HISS run on Si vacancy with added H near the interface of amorphous SiO2 on amorphous InGaZnO4, 1.8 Å into the amorphous SiO2 from interface 1 (remark: one site in one model; shallow levels aren't counted; the passivant doesn't stay bonded at the defect; the defect moves or rebonds away from this site; includes a wider rearrangement of the stack; its depth differs with its charge) finished: stable charge with the Fermi level at the VBM of amorphous InGaZnO4 = 3 e, stable charge with the Fermi level at the CBM of amorphous InGaZnO4 = -3 e